RPBE on r2SCAN geometries gives Pd_Zr in a-Ni₅₀Zr₅₀ (avg. over sites) (remark: the same calculation in r2SCAN missed its lab check; a learned potential made the glass; only 1 site gave a value; sites were chosen for an easy hop of the host's atom) an activation energy offset from zirconium self-diffusion by vacancy hopping (migration energy difference minus vacancy binding energy) of 0.57 eV.